Within r²SCAN, double perovskite LiLa2TaO6 is found to have a compression modulus of 103 GPa.

Within GGA-PBEsol, Fe3ZnAl4 (Im-3m, #229) is found to have a compression modulus of 170 GPa.

Within r2SCAN+U, MnGeO4 (I41md, #109) is found to have a compression modulus of 250 GPa.

InAlB2O6 (C2/c, #15) was studied in r²SCAN, where its compression modulus equals 229 GPa.

Within r²SCAN, Mn3CuAl2Ge2 (P-4m2, #115) is found to have a compression modulus of 103 GPa.

Cs2Se2O7 (P1, #1) was studied in r²SCAN, where its compression modulus equals 15 GPa.

Experiment gives LaAl2 (Fd-3m) a bulk modulus of 69 GPa. Within r²SCAN, lanthanum dialuminide (Cmmm, #65) is found to have a compression modulus of 64 GPa.

Within r2SCAN+U, Co2Fe2VO6(PO4) (C2, #5) is found to have a compression modulus of 132 GPa.